First-principles data

DFT-PBEsol gives a (010) slab of TiZrN2 (C2/m) (9.3 Å film) a mean nearest-neighbour distance of 2.076 Å, an extent of the slab's atomic coordinates along the surface normal of 7.667 Å and a separation of the closest pair of atoms of 1.974 Å. DFT-PBE predicts that a (100) slab of Al2SeS (Pmn21) (7.5 Å film) has a mean nearest-neighbour distance of 2.311 Å, an extent of the slab's atomic coordinates along the surface normal of 6.651 Å and a separation of the closest pair of atoms of 2.209 Å. DFT-PBE gives the (11-20) surface of CrSi (P63/mmc) (6.2 Å film) (remark: doubtful) a mean nearest-neighbour distance of 2.171 Å, an extent of the slab's atomic coordinates along the surface normal of 4.449 Å and a separation of the closest pair of atoms of 1.912 Å. r2SCAN+D3(BJ) gives a free-standing 2D crystal of Ti4N4Cl3Br (Fmm2) (1 layer) a mean nearest-neighbour distance of 2.156 Å, an out-of-plane distance between the outermost atoms of 5.375 Å, a lattice parameter a of 6.551 Å and a unit-cell edge length b of 7.829 Å. DFT-PBE gives a (001) slab of CdSb (Pbca) (8.7 Å film) a mean nearest-neighbour distance of 2.833 Å, an extent of the slab's atomic coordinates along the surface normal of 6.488 Å and a separation of the closest pair of atoms of 2.804 Å. DFT-PBEsol gives a (11-20) slab of GaInSb2 (P3m1) (6.7 Å film) a mean nearest-neighbour distance of 2.684 Å, an extent of the slab's atomic coordinates along the surface normal of 5.105 Å and a separation of the closest pair of atoms of 2.618 Å. r2SCAN+D3(BJ) gives a free-standing 2D crystal of arsenolamprite (As) (2 layers) a mean nearest-neighbour distance of 2.469 Å, an out-of-plane distance between the outermost atoms of 7.917 Å and a mean layer spacing of 5.540 Å. DFT-PBEsol gives a (010) slab of GeSiO4 (P21/c) (4.3 Å film) a mean nearest-neighbour distance of 1.743 Å, an extent of the slab's atomic coordinates along the surface normal of 4.017 Å and a separation of the closest pair of atoms of 1.705 Å. DFT (LDA) gives a (001) slab of α-cristobalite SiO2 (8.6 Å film) a mean nearest-neighbour distance of 1.581 Å, an extent of the slab's atomic coordinates along the surface normal of 7.340 Å and a separation of the closest pair of atoms of 1.512 Å. DFT-PBEsol gives a (100) slab of tetragonal HfSrO3 (I4/mcm) (5.7 Å film) a mean nearest-neighbour distance of 2.076 Å, an extent of the slab's atomic coordinates along the surface normal of 4.689 Å and a separation of the closest pair of atoms of 1.915 Å. DFT-PBE gives a (010) slab of NbTaAsP (Pc) (4.8 Å film) a mean nearest-neighbour distance of 2.530 Å, an extent of the slab's atomic coordinates along the surface normal of 4.112 Å and a separation of the closest pair of atoms of 2.442 Å. DFT-PBE predicts that a (100) slab of RhGe (about 9 Å thick, with As for the outermost Ge) has a mean nearest-neighbour distance of 2.451 Å, an out-of-plane distance between the outermost atoms of 7.707 Å and a distance from a substituted site to the nearest host atom in the film of 2.432 Å.